{"compound": "aqueous [TeO(H3SiO4)2(OH)3]⁻", "system": "octahedral, singlet, ligand bound by 2 O, protonated at O ×6; ligand, in any protonation state: silicate", "method": "B3LYP-D4/C-PCM with 12 explicit outer waters", "average Te–O(ligand) bond length [Å]": 1.997, "d_avg(Te=O) [Å]": 1.888, "average Te–O(hydroxide) bond length [Å]": 1.976, "number of H-bonds donated by the solute to the outer waters": 6, "H-bond count with outer waters (solute as acceptor)": 8}